Simulation summary

HSE12 run on Ta3NbCo4Ge4 (P-43m) (remark: without LO-TO splitting) finished: highest-frequency Γ mode without LO–TO splitting = 329 cm⁻¹
LDA run on Sc2ZnAl3 (R-3m), +1.5% biaxial strain in the (0001) plane (remark: without LO-TO splitting) finished: highest-frequency Γ mode without LO–TO splitting = 438 cm⁻¹
PET-OMat-S (machine-learned potential) run on orthorhombic Al2 Ga2 P1 Sb3 (Amm2) (remark: without LO-TO splitting) finished: highest-frequency Γ mode without LO–TO splitting = 369 cm⁻¹
HSE06 run on Rb2SiF2Cl4 (C2/m) (remark: without LO-TO splitting) finished: highest-frequency Γ mode without LO–TO splitting = 852 cm⁻¹